- amorphous indium-zinc oxide (2:1 In:Zn), 24 Zn atoms, defect-free, quenched sample 5: LAK on r2SCAN geometries (remark: such values missed their lab check; a learned potential made the glass) overall mean magnitude of the ⁶⁷Zn NMR quadrupolar coupling C_Q 22.1 MHz, average absolute nuclear quadrupole coupling constant (C_Q) of ⁶⁷Zn for the 17 sites with 4-fold oxygen coordination 23.2 MHz, average absolute nuclear quadrupole coupling constant (C_Q) of ⁶⁷Zn for the 7 sites with 5-fold oxygen coordination 19.3 MHz
- monoclinic HfO2 (P21/c), Ti on Hf's site next to a vacancy of O, on the O site with 3 Hf neighbours at a mean 2.08 Å, net spin 2 μB at charge 0 and 1 μB at charge -1, in a metastable form at charge -1: r2SCAN (remark: the spin is unsure; this method missed its lab check) (-1/0) acceptor level above the valence band 3.74 eV, (-1/0) acceptor level below the conduction band 0.85 eV